Calculated properties

CaCu4P2 in #136 was studied in r²SCAN, where its real part of the dielectric constant at a wavelength of 633 nm equals 8.5 and its imaginary permittivity ε″ at 633 nm equals 16.
Within r²SCAN, BaMg4Zn4 in #137 is found to have a real part of the dielectric constant at a wavelength of 633 nm of -9.9 and an imaginary permittivity ε″ at 633 nm of 19.